Calculated properties

Within DFT-HSE06, the H-Mg pair (H_i–Mg_Ga) in ZB GaAs (charge -1, spin 1/2, about Cs symmetry, nucleus: H with 1 As at 1.71 Å and 1 Mg at 2.08 Å, part of the defect and with the most spin) (remark: this charge is never the stable one; not fully relaxed) is found to have a ¹H principal hyperfine coupling constant (smallest in magnitude) of 418 MHz, a ¹H hyperfine parameter A2 (principal values ordered by magnitude) of 421 MHz and a largest-magnitude eigenvalue of A(¹H) of 423 MHz. Within DFT-HSE06, a vacancy of In next to interstitial H in zinc-blende InP in F-43m (charge -1, spin 1/2, about Cs symmetry, nucleus: H with 1 P at 1.42 Å, part of the defect, 3.41 Å from the atom with the most spin) is found to have a ¹H principal hyperfine coupling constant (smallest in magnitude) of -1.08 MHz, a ¹H hyperfine parameter A2 (principal values ordered by magnitude) of -1.36 MHz and a largest-magnitude eigenvalue of A(¹H) of 4.82 MHz.